DFT (PBEsol) gives the neutral point defect V(Ge) in Mn₆Ge₂P in P6̄2m, #189 (27-atom cell, from the pure elements) (remark: doubtful: it relaxed to a cell whose proportions differ from the given one's by over 8%) a ΔE_f of 2.74 eV.